First-principles data

Crystal; Symmetry; Case; Theory; Remark; Result
beta-Ga2O3; C2/m; F on O's site next to a vacancy of Ga, on the Ga site with 4 O neighbours at a mean 1.84 Å and the O site with 3 Ga neighbours at a mean 1.91 Å, net spin 1 μB at charge -1 and 0 μB at charge -2, in a metastable form at charge -1; DD-r²SCAN + one-dimensional multiphonon theory with HSE06 coupling; such values missed their lab check badly, and real capture can be far faster; electron capture cross section by direct multiphonon emission at 300 K for the defect in charge state -1 2e-22 cm²
diamond cubic silicon; Fd-3m, #227; substitutional Ir dopant (IrSi), net spin 1 μB at charge 0 and 0 μB at charge -1; DD-r²SCAN + one-dimensional multiphonon theory with HSE06 coupling; "from an extrapolated curve; such values missed their lab check badly, and real capture can be far faster"; electron capture cross section by direct multiphonon emission at 300 K for the defect in charge state 0 3.9e-15 cm²
ordered Hf0.5Zr0.5O2; Pc, #7; vacancy-Si pair (VO–SiHf), on the O site with 2 Hf + 1 Zr neighbours at a mean 2.11 Å, net spin 1 μB at charge +1 and 0 μB at charge 0, in a metastable form at charge +1; HISS + one-dimensional multiphonon theory with HSE06 coupling; "it has rearranged away from the named sites; one charge is never the lowest (negative U); the host also self-traps holes; such values missed their lab check badly, and real capture can be far faster"; hole trapping cross-section at 300 K, direct multiphonon mechanism, trap charge 0 before capture 1.3e-22 cm²
wurtzite gallium nitride; P63mc, #186; vacancy-Be pair (VN–BeGa), net spin 0 μB at charge +2 and 1 μB at charge +1; DD-r²SCAN + one-dimensional multiphonon theory with HSE06 coupling; "one charge is never the lowest (negative U); from an extrapolated curve; other routes probably dominate; such values missed their lab check badly, and real capture can be far faster"; electron capture cross section by direct multiphonon emission at 300 K for the defect in charge state +2 1.6e-17 cm²
HfO2 (hafnium oxide); Pca21, #29; W incorporated on the Hf sublattice (WHf), net spin 1 μB at charge +1 and 2 μB at charge 0; r²SCAN + one-dimensional multiphonon theory with HSE06 coupling; "from an extrapolated curve; other routes probably dominate; such values missed their lab check badly, and real capture can be far faster"; hole trapping cross-section at 300 K, direct multiphonon mechanism, trap charge 0 before capture 3.2e-24 cm²
3C-silicon carbide; F-43m, #216; Co incorporated on the Si sublattice (CoSi), net spin 4 μB at charge -1 and 3 μB at charge -2; DD-r²SCAN + one-dimensional multiphonon theory with HSE06 coupling; "the spin is unsure; other routes probably dominate; such values missed their lab check badly, and real capture can be far faster"; electron capture cross section by direct multiphonon emission at 300 K for the defect in charge state -1 3.1e-23 cm²
θ-alumina; -; H interstitial defect (H_i), net spin 1 μB at charge 0 and 0 μB at charge -1; HISS + one-dimensional multiphonon theory with HSE06 coupling; "one charge is never the lowest (negative U); such values missed their lab check badly, and real capture can be far faster"; electron capture cross section by direct multiphonon emission at 300 K for the defect in charge state 0 1.1e-14 cm²
beta-silicon nitride; P63/m, #176; vacancy-Al pair (VN–AlSi), on the N site with 3 Si neighbours at a mean 1.73 Å, net spin 0 μB at charge 0 and 1 μB at charge -1; r²SCAN + one-dimensional multiphonon theory with HSE06 coupling; "from an extrapolated curve; such values missed their lab check badly, and real capture can be far faster"; electron capture cross section by direct multiphonon emission at 300 K for the defect in charge state 0 6.1e-18 cm²